Crystal; Case; Functional; Remark; Charge state stable throughout the band gap of amorphous In3GaZn2O8 [e]
Ge_In near the a-HfO2/a-In3GaZn2O8 interface; 6-coordinated site (all O) in amorphous In3GaZn2O8, 0.7 Å away from interface 2; r²SCAN; "one site in one model; shallow levels aren't counted"; 1